DFT-r2SCAN gives Zr2SnPtS8 (space group C2/m) (remark: doubtful: the cell and its end members may not have kept one structure) an E_mix (ref. ZrSnS4 and ZrPtS4, both Imma) of -6.774 meV atom⁻¹.